DFT results

With r2SCAN, we obtain for CoGe$_2$Hf (space group Pbam) a density ρ of 10.52 g cm⁻³, an E$_{hull}$ (compound itself excluded from the hull) of 37 meV per atom, an E$_{coh}$ of 5.15 eV per atom and an electronic density of states at the Fermi level N(E$_F$) of 0.45 per eV per atom. Calculations on AsNdOZn (space group P4/nmm) with r2SCAN yield a density ρ of 6.78 g cm⁻³ and an E$_{hull}$ (compound itself excluded from the hull) of -92 meV per atom. Calculations on Cu$_{16}$La$_{15}$LuO$_{48}$ (space group R3) with r2SCAN+U yield a density ρ of 7.30 g cm⁻³ and an E$_{hull}$ (compound itself excluded from the hull) of 28 meV per atom. Calculations on Co$_3$Fe$_8$O$_{16}$Zn (space group P1) with r2SCAN+U yield a density ρ of 5.27 g cm⁻³ and an E$_{hull}$ (compound itself excluded from the hull) of 2 meV per atom. With r2SCAN+rVV10, we obtain for GaSiO3 (space group P-31m) a density ρ of 4.26 g cm⁻³, an E$_{hull}$ (compound itself excluded from the hull) of 45 meV per atom and an E$_{coh}$ of 5.75 eV per atom. With r2SCAN, we obtain for Al$_4$GdMn (space group Pmma) a density ρ of 4.97 g cm⁻³, an E$_{hull}$ (compound itself excluded from the hull) of 58 meV per atom, an E$_{coh}$ of 3.97 eV per atom and an electronic density of states at the Fermi level N(E$_F$) of 0.34 per eV per atom. With r2SCAN, we obtain for CoRu (space group Pmma) a density ρ of 10.95 g cm⁻³, an E$_{hull}$ (compound itself excluded from the hull) of 183 meV per atom, an E$_{coh}$ of 5.33 eV per atom and an electronic density of states at the Fermi level N(E$_F$) of 0.98 per eV per atom. Calculations on Ag$_{16}$B$_{15}$LuSe$_{32}$ (space group I$\bar{4}$) with r2SCANh yield a density ρ of 6.08 g cm⁻³ and an E$_{hull}$ (compound itself excluded from the hull) of 76 meV per atom. With r2SCAN, we obtain for Mg$_3$Rh$_3$Sn (space group R$\bar{3}$m) a density ρ of 6.97 g cm⁻³, an E$_{hull}$ (compound itself excluded from the hull) of 7 meV per atom, an E$_{coh}$ of 4.11 eV per atom and an electronic density of states at the Fermi level N(E$_F$) of 0.15 per eV per atom. Calculations on KO$_3$P (space group Pnma) with r2SCAN yield a density ρ of 2.43 g cm⁻³, an E$_{hull}$ (compound itself excluded from the hull) of 13 meV per atom and an E$_{coh}$ of 4.99 eV per atom. Experimentally, KO3P (phase not stated) has a density of 2.45 g/cm³ (293 K). With r2SCAN, we obtain for Sr2CrTaO6 (space group Fm-3m) a density ρ of 6.83 g cm⁻³, an E$_{hull}$ (compound itself excluded from the hull) of -63 meV per atom and an E$_{coh}$ of 6.36 eV per atom. With LDA, we obtain for C$_2$Nb$_5$ (space group C2/c) a density ρ of 8.17 g cm⁻³, an E$_{hull}$ (compound itself excluded from the hull) of 86 meV per atom and an electronic density of states at the Fermi level N(E$_F$) of 0.60 per eV per atom.